Calculated properties

Formula; Space group; Case; Functional; Remark; Result
SiO2(101) (α-cristobalite, 4.9 single silanols/nm²); -; "band of the bend of OH bonded to Si (mixed with the Si-O stretch of OH bonded to Si; motion of the slab's own bonds; 4 modes per cell) at the reacting site before the step O-H* + HfCp2Cl2 → O-Hf(C5H5)2Cl* + HCl, A_cell = 1.6 nm²"; PBEsol; such values missed their lab check in r2SCAN+rVV10; harmonic wavenumber (intensity-weighted mean) 992 cm-1
clean m-HfO2(-111); -; "surface Hf atom (bonded to 6 O, and to C of the adsorbate; 1.3 Å below the adsorbate-free surface's top heavy atom; one of 3 alike) beside intact adsorbed MgCp2, adsorbate coverage of 0.76 per nm²"; PBEsol ΔSCF on r²SCAN+rVV10 geometries; "its lab check passed, but had no case like this; partly dissociated, with a bond stretched by over 18%; less sure for a transition metal in a compound"; core-level Hf 4f7/2 binding-energy shift (relative to the substrate's own line) 0.09 eV
Si (silicon); No. 227; K_i at the Frank partial (vacancy type), Burgers vector 1/3⟨111⟩, line along ⟨110⟩, fault plane (111), core structure: 5/7 ring, with every atom fourfold, one defect per 15.4 Å of line; HSE06 on r²SCAN geometries; the same calculation in r2SCAN missed its lab check; binding energy to the dislocation (positive if they attract, charge +1) 4.19 eV
amorphous Ga-Zn oxide (Ga:Zn = 2:1); -; "O atom (bonded to 2 Ga and 1 Zn; 2.86 Å from the defect) at an O vacancy (charge +2; the missing O was bonded to 2 Ga and 1 Zn; nearest metals Zn at 2.2 Å, Ga at 2.9 Å, Ga at 3.4 Å, Ga at 3.4 Å and Zn at 3.4 Å)"; LAK on r²SCAN geometries; "such values missed their lab check; a learned potential made the glass; includes a lasting rearrangement of the glass; the sign means little, as η is near 1"; quadrupole coupling C_Q of ¹⁷O 3.43 MHz
bare rutile GeO2(110); -; ordered monolayer of the carboxylic acid C11H5F17O2 (R-COOH → RCOO* + H*, R = 1H,1H,2H,2H-perfluorodecyl, H* on a surface anion), coverage 2.8 molecules nm⁻², 1 per surface cell; rev-vdW-DF2; "this kind of calculation missed its lab check; sensitive to the slab's thickness; such changes were mostly too negative"; change in work function on coating (the step in the vacuum level, with no band bending) -1.19 eV